DFT results

TiCo7 (P-6m2), +1.5% biaxial strain in the (0001) plane | DFT (PBEsol) (remark: doubtful) | unit-cell parameter a 5.051 Å | lattice parameter c 3.979 Å | theoretical density 8.696 g cm⁻³ | mean nearest-neighbor separation 2.451 Å | distance from cobalt to the closest atom in its first coordination shell 2.429 Å | maximum distance from Co to its first-shell neighbors 2.622 Å
LaPtAu2 (C2/c), +1.6% uniaxial strain along [100] | r2SCAN meta-GGA | unit-cell parameter a 5.429 Å | unit-cell parameter b 13.71 Å | lattice parameter c 5.325 Å | theoretical density 13.90 g cm⁻³ | mean nearest-neighbor separation 2.813 Å | distance from platinum to the closest atom in its first coordination shell 2.744 Å
FeCo6Ga3 (#11), -1.5% axial strain in the [100] direction | DFT (PBEsol) | unit-cell parameter a 6.815 Å | unit-cell parameter b 4.016 Å | lattice parameter c 8.514 Å | theoretical density 9.201 g cm⁻³ | mean nearest-neighbor separation 2.406 Å | distance from gallium to the closest atom in its first coordination shell 2.380 Å
Bi2Se2Te (R3m), +2% biaxial strain in the (0001) plane | HSE06+D3 | unit-cell parameter a 4.294 Å | lattice parameter c 29.40 Å | theoretical density 7.466 g cm⁻³ | mean nearest-neighbor separation 2.978 Å | distance from selenium to the closest atom in its first coordination shell 2.881 Å | maximum distance from Se to its first-shell neighbors 3.112 Å [experimental value: unstrained Bi2Se2Te (tetradymite structure, R-3m): density 7.94 g/cm³ (from X-ray cell)]
InCuAl2O4 (P-6m2), -2.25% uniaxial strain along [11-20] | DFT (PBEsol) | unit-cell parameter a 2.877 Å | lattice parameter c 12.10 Å | theoretical density 5.755 g cm⁻³ | mean nearest-neighbor separation 1.929 Å | distance from aluminum to the closest atom in its first coordination shell 1.901 Å | maximum distance from Al to its first-shell neighbors 1.937 Å
ordered Sc2AgIn0.5Al0.5 (#166) | r2SCAN meta-GGA | unit-cell parameter a 4.886 Å | lattice parameter c 23.99 Å | theoretical density 5.396 g cm⁻³ | mean nearest-neighbor separation 2.930 Å
PdZrF6 (R-3), at 4.5 GPa | r2SCAN meta-GGA | unit-cell parameter a 4.952 Å | lattice parameter c 14.79 Å | theoretical density 4.942 g cm⁻³ | mean nearest-neighbor separation 2.027 Å | distance from zirconium to the closest atom in its first coordination shell 2.012 Å | maximum distance from Zr to its first-shell neighbors 2.012 Å
Ir6NiRu (#65), (001) plane strained biaxially by +1.2% | r2SCAN meta-GGA | unit-cell parameter a 5.453 Å | unit-cell parameter b 7.707 Å | lattice parameter c 5.343 Å | theoretical density 19.42 g cm⁻³ | mean nearest-neighbor separation 2.665 Å | distance from ruthenium to the closest atom in its first coordination shell 2.671 Å